Computed values

a 4-atom Ru cluster on TiN(111), with a full layer of O in the places of the next N, and H on one O in three (prior to any reaction with the substrate) was studied in RPBE (remark: the same calculation in r2SCAN+rVV10 missed its lab check; rests on an intact structure that is metastable against reacting with the surface; the flat form may be barely stable, or a saddle; its magnetic state differs between methods; an idealized termination), where its energy of the heaped or upright form less the flat-lying form equals -2.54 eV.
gaseous IrOCl (name: chlorooxoiridium) was studied in ωB97M-V//ωB97X-D3(BJ) (remark: not checked against measurements; a ground state's spin is unsure), where its adiabatic electron affinity Eea equals 2.69 eV.
The C_i defect in diamond (C) (charge -1, spin 1/2, about C2v symmetry, nucleus: C with 4 C at 1.52 to 1.55 Å, 2.45 Å from the atom with the most spin, mean of 2 alike) was studied in DD-PBE0 on HSE06 geometries, where its ¹³C isotropic hyperfine parameter a_iso equals 16.4 MHz, its axial component b of the carbon-13 hyperfine tensor (A∥ = a + 2b) equals 1.20 MHz and its local spin population from Voronoi analysis equals 0.004 electrons.
Within PW6B95-D3(BJ)//ωB97X-D3(BJ) (ωB97X-V for some structures), the gas-phase silylation reaction Mo(N(CH3)2)4 + SiH4 → Mo(N(CH3)2)3(SiH3) + HN(CH3)2 (remark: not checked against measurements) is found to have an activation enthalpy ΔH‡ at 298 K for the singlet pathway from isolated reactants of 108.2 kJ/mol.
H2O adsorbed on a full inhibitor layer of acetylacetone (enol) (bound by Hacac → C5H7O2* + ½ H2; 2.7 per nm²) on Cu (111), bare (1.48 nm² surface unit cell) was studied in optB88-vdW//r2SCAN+rVV10 (remark: r2SCAN+rVV10 missed its lab check on layers' densities and losses; includes a rearrangement of the surface), where its adsorption energy of the intact molecule, negative when bound equals -0.72 eV.
Within ωB97M-V with measured sublimation enthalpies, the reaction RhH(CO)4(g) + 9/2 O3(g) → Rh(s) + 4 CO2(g) + 9/2 O2(g) + 1/2 H2O(g) (remark: this method missed its lab check) is found to have a change in enthalpy on reaction, ΔH, at 298 K of -20.70 eV.
Within B3LYP-D4/C-PCM, the first intermediate in the aqueous cleavage of the Si-N bond of SiCl(OH)2-NHSiH3 (a cluster model of nitride with leftover Cl) by acid hydrolysis with H3O⁺ (3 further explicit waters, etchant at 1 mol/L, associative path; at this point: adduct) is found to have a distance between the central Si and the leaving N of 1.940 Å.
Within r2SCAN+rVV10, polar orthorhombic (Pca21) HfO2 with Si on 6.25% of the cation sites (ε = 0% (biaxial), (001) film, Hf30Si2O64 SQS supercell, uniform P reversal, oxygen moving across the cation planes via a Pbcm structure) (remark: not checked against measurements) is found to have an activation barrier for ferroelectric switching of 199.0 meV per formula unit, an energy of the switched state relative to the initial state, with the dopant sites unchanged of 0.2 meV per formula unit and a ½ΔP on switching, c-axis component of 81.2 μC/cm².
the gas-phase reaction Cu(NEt2) → CuH + EtN=CHMe was studied in transition-state theory on r2SCAN-D4//PBE0-D3(BJ) (remark: not checked against measurements), where its log10 of the HPL rate constant k∞ in s⁻¹ at 200 °C equals -2.0, its log10 of the HPL rate constant k∞ in s⁻¹ at 300 °C equals 0.7 and its log10 of the HPL rate constant k∞ in s⁻¹ at 400 °C equals 2.6.
gaseous Ru(MeCp)2 was studied in ωB97M-V//PBE0-D3(BJ), where its spin multiplicity 2S+1 of the electronic ground state equals 1.
The reaction O-H* + Ru(cymene)(chd) → O-Ru(chd)(cymene·H)* (Ru(cymene)(chd) = (1,3-cyclohexadiene)(p-cymene)ruthenium) on Cu2O(100) with 5.6×10¹⁴ cm⁻² bridging OH (copper native oxide model) (lateral cell area 1.43 nm², under 10 Pa of gas) was studied in transition-state theory on rev-vdW-DF2//r2SCAN+rVV10 (remark: this method missed its lab check on sticking probabilities; a lower path may exist; crowded by its periodic images; the product can fall back, so it assumes a further step that takes 1 s; with estimated vibrations), where its log10 of the net rate per site in s⁻¹ at 150 °C, ignoring competing reactions equals -21.1, its log10 of the net rate per site in s⁻¹ at 250 °C, ignoring competing reactions equals -20.3, its log10 of the net rate per site in s⁻¹ at 350 °C, ignoring competing reactions equals -19.7 and its log10 of the net rate per site in s⁻¹ at 450 °C, ignoring competing reactions equals -19.2.
Interstitial cobalt (Co_i) diffusion in NbN (P-6m2) was studied in HSE06 on r2SCAN geometries (remark: not checked against measurements; a hybrid on so coarse a k-mesh is unreliable in a metal), where its migration energy for three-dimensional diffusion equals 3.78 eV.
a bilayer of WSSe (S-W-Se from the bottom) in AbA CaC stacking (registry given bottom first, anions in caps) was studied in rev-vdW-DF2 (remark: not checked against measurements), where its vacuum-aligned VBM (upper-side vacuum) equals -4.540 eV and its conduction band edge Ec relative to the vacuum level on the upper side equals -3.545 eV.
Within r2SCAN-D4//ωB97X-D3(BJ), gaseous GeH3Ph (name: phenylgermane) (remark: not checked against measurements) is found to have a vertical ionisation energy (VIE) of 8.99 eV and an ionization energy (adiabatic) of 8.79 eV.
The reaction [C4H9S]* + MoCl5 → Cl* + [C4H9S]MoCl4 at a full inhibitor layer of butanethiol (bound by BuSH → C4H9S* + ½ H2; 5.7 per nm²) on Ru (0001), bare (1.57 nm² surface unit cell) was studied in optB88-vdW//r2SCAN+rVV10 (remark: not checked against measurements; the separated products may be too high), where its reaction energy including product desorption, relative to the separated reactants equals 0.69 eV.
the gas-phase reaction Ir(iPr-amd)(chd) + H2 → IrH(chd) + HiPr-amd (chd: 1,3-cyclohexadiene, iPr-amd: N,N'-diisopropylacetamidinato) was studied in transition-state theory on r2SCAN-D4//PBE0-D3(BJ) (remark: not checked against measurements; the saddle lies below the separated products; oxidative addition wasn't searched), where its log10(k′/s⁻¹), with k′ the pseudo-first-order rate constant at 100 Pa co-reactant and 200 °C equals -5.6, its log10(k′/s⁻¹), with k′ the pseudo-first-order rate constant at 100 Pa co-reactant and 300 °C equals -2.7 and its log10(k′/s⁻¹), with k′ the pseudo-first-order rate constant at 100 Pa co-reactant and 400 °C equals -0.6.
Pca2₁ Hf0.5Zr0.5O2 with 3.12% Ca on cation sites, compensated by vacancies on 1.56% of O sites ((111) film, biaxial strain ε = +2%, one Zr16Hf15CaO63 quasirandom cell, lowest-lying unconstrained +P to −P path found, 32 f.u.) was studied in DFT-PBEsol (remark: not checked against measurements), where its activation barrier for ferroelectric switching equals 23.7 meV per formula unit.
the HCOOH + bare rutile TiO2(110) system (coverage 0.87 per nm², reacted: split into CHO2 (on Ti) and H (on O), 1 O-H bond opened) was studied in rev-vdW-DF2//r2SCAN+rVV10 (remark: depends on the slab's thickness; other products may be lower), where its reaction energy for chemisorption from the gas, with reaction at the surface (negative = exothermic) equals -1.89 eV.
Within transition-state theory on r2SCAN+rVV10, the reaction C6H11O* + H* → C6H12O at a full inhibitor layer of 3-hexyne (bound by hexyne + H* → C6H11*; 3.0 per nm²) on hydroxylated monoclinic ZrO2(-111), with 4.5 bridging OH per nm² (1.33 nm² cell) (remark: this method missed its lab check on layers' densities and losses; the loss may only thin the layer) is found to have a log10 of the net rate per site in s⁻¹ at 150 °C, ignoring competing reactions of -7.9, a log10 of the net rate per site in s⁻¹ at 250 °C, ignoring competing reactions of -2.7, a log10 of the net rate per site in s⁻¹ at 350 °C, ignoring competing reactions of 0.8 and a log10 of the net rate per site in s⁻¹ at 450 °C, ignoring competing reactions of 3.3.
C2H5 adsorbed on Al-terminated θ-CuAl2(001) was studied in rev-vdW-DF2, where its net atoms-in-molecules (AIM) charge of the adsorbate equals -0.72 e, its change in work function due to adsorption of one adsorbate per 1.46 nm² equals 0.04 eV and its highest harmonic wavenumber of the adsorbate equals 2966 cm⁻¹.
A C atom (bonded to 3 C and N; C-C 1.52 to 1.53 Å, C-N 1.55 Å) of intact adsorbed SiH2(NHtBu)2 on clean CoSi2(111) with the surface stacking sequence Si/Co/Si (adsorbed at an areal density of 0.91/nm²) was studied in r2SCAN ΔSCF on r2SCAN+rVV10 geometries (remark: not checked against measurements; at best metastable, as a reacted form is lower), where its core-level C 1s binding-energy shift (relative to C bonded to N and 3 C in gaseous SiH2(NHtBu)2, after adding the adsorbate-free surface's work function) equals 0.17 eV, its initial-state part of the C 1s shift (relative to C bonded to N and 3 C in gaseous SiH2(NHtBu)2, after adding the adsorbate-free surface's work function) equals 1.98 eV and its final-state (screening) part of the C 1s shift (relative to C bonded to N and 3 C in gaseous SiH2(NHtBu)2, after adding the adsorbate-free surface's work function) equals -1.81 eV.
Within rev-vdW-DF2, an adatom of C on free-standing monolayer 1T-PtSe2 (remark: the same atoms are lower as another defect; such values missed their lab check) is found to have an E(+/0) - E_VBM of 0.13 eV, an E_CBM - E(+/0) of 1.17 eV, a CTL (+1/0) w.r.t. vacuum of -5.73 eV, an E(0/−) - E_VBM of 1.39 eV, an E_CBM - E(0/−) of -0.09 eV and a CTL (0/-1) w.r.t. vacuum of -4.47 eV.
adsorbed OH on the Si/Ti-terminated (0001) surface of Ti5Si3 (1.44 nm² surface supercell) was studied in rev-vdW-DF2 (remark: the surface itself rearranges), where its work function of the adsorbate-covered surface at 8.3 per nm² equals 3.74 eV, its layer-averaged Bader charge of the adsorbates at a surface density of 8.3 nm⁻² equals -0.72 e, its work function of the adsorbate-covered surface at 12.5 per nm² equals 4.49 eV and its layer-averaged Bader charge of the adsorbates at a surface density of 12.5 nm⁻² equals -0.71 e.
GaN (hexagonal, P63mc) with 6.25% Te occupancy on the N site (2.7×10²¹ cm⁻³) (periodically doped with neutral impurities, r2SCAN cell parameters from before doping, excluding SOC) was studied in DFT-r2SCAN (remark: not checked against measurements; its carriers are neither clearly free nor bound; the valence band edge is ill-defined), where its theoretical mean energy of the Te p level in the gap (above the valence band edge) equals 0.63 eV, its theoretical bottom of the Te p level in the gap (above the valence band edge) equals 0.30 eV, its theoretical top of the Te p level in the gap (above the valence band edge) equals 1.13 eV, its occupation of the in-gap Te p state equals 100 % and its share on Te of the Te p level in the gap equals 39 %.
Within DFT-r2SCAN, the Sn_Zn-Mg_Zn complex in wurtzite ZnO (P6_3mc) (charge +2, atom: O with 1 Sn at 1.98 Å, 1 Mg at 2.03 Å and 2 Zn at 2.08 to 2.09 Å, 2.0 Å from the defect) is found to have a net Bader charge on O in the ground state of -1.32 e and an O Bader charge variation ΔQ with respect to the perfect lattice of -0.05 e.
Within LAK on r2SCAN geometries, a Zn atom (bonded to 5 O; 3.77 Å from the defect) at interstitial H (charge +1; as a hydroxyl; nearest metals In at 2.5 Å, Ga at 2.7 Å, In at 2.7 Å, In at 2.9 Å and Ga at 2.9 Å) in amorphous InGaZnO_x (In/Ga/Zn molar ratio 2/1/2) (remark: such values missed their lab check; a learned potential made the glass) is found to have a QCC C_Q for Zn-67 of 27.0 MHz.
gaseous Zr(SiH3)Cl3⁻ (doublet, anion of: trichloro(silyl)zirconium) was studied in ωB97X-D3(BJ), where its Hirshfeld charge on Zr equals 0.32 e, its net charge on the silyl ligand from Hirshfeld analysis equals -0.37 e, its least positive Hirshfeld partial charge among the chlorine atoms equals -0.34 e, its Hirshfeld charge of the most positive chlorine atom equals -0.30 e, its Hirshfeld spin population on the Zr atom equals 0.80 and its Hirshfeld spin population (Nα − Nβ) of the SiH₃ moiety equals 0.08.
Li2Rh3B2 (Pbam) (geometry optimized at the r²SCAN level, axis convention c < a < b) was studied in DFT-r2SCAN, where its ballistic conductance per unit area across the (001) plane equals 0.389 ×10¹⁵ S/m², its ballistic conductance per unit area across the (100) plane equals 0.323 ×10¹⁵ S/m², its ballistic conductance per unit area across the (010) plane equals 0.287 ×10¹⁵ S/m², its ballistic conductance per unit area across the (110) plane equals 0.309 ×10¹⁵ S/m², its ballistic conductance per unit area across the (101) plane equals 0.368 ×10¹⁵ S/m² and its ballistic conductance per unit area across the (011) plane equals 0.375 ×10¹⁵ S/m².
Al(CH3)Cl adsorbed on Al-terminated γ-TiAl(110) was studied in rev-vdW-DF2, where its net atoms-in-molecules (AIM) charge of the adsorbate equals -0.59 e, its change in work function due to adsorption of one adsorbate per 1.37 nm² equals 0.17 eV and its highest harmonic wavenumber of the adsorbate equals 3001 cm⁻¹.
Within r2SCAN ΔSCF on HSE06 geometries, an O atom (bonded to 3 In at 2.06 to 2.13 Å; 3.1 Å from the defect's centre; 2.8 Å into the amorphous In2O3 from the interface) at an O vacancy with added NH (charge 0; 1.0 Å into the amorphous In2O3 from the interface) in a stack of all-amorphous HfO2-on-In2O3 stack (remark: atoms' shifts narrowly missed their lab check; one small model of the interface) is found to have a defect-induced shift in the O 1s binding energy of the same atom of 0.04 eV.
the gas-phase dedimerization of (GaH3)2 to 2 GaH3 was studied in PBE0-D3(BJ)//ωB97X-D3(BJ) (remark: not checked against measurements), where its ΔE_diss(0 K) equals 1.11 eV.
Within PBE0-D3(BJ), the gas-phase reaction Nb(OEt)5 + NH3 → Nb(NH2)(OEt)4 + EtOH is found to have an imaginary frequency of the transition state (absolute value) of 884 cm⁻¹, a breaking N-H bond length in the transition state of 1.339 Å, a breaking Nb-O bond length in the transition state of 2.279 Å, an O-H distance of the forming bond at the TS of 1.158 Å and a Nb-N distance of the forming bond at the TS of 2.200 Å.